Calculated properties

Mo substituting for Mg in antifluorite Mg2Ge (Fm-3m) (1 in 32) was studied in GGA-PBEsol (remark: doubtful), where its substitutional energy equals 2.75 eV.
Within MACE-MPA-0 (machine-learned potential), a Hf-on-Y substitution (HfY) (site 2 of 2) in intermetallic Y3Pd12In (No. 123) (1 in 6) is found to have a substitutional energy of -0.33 eV.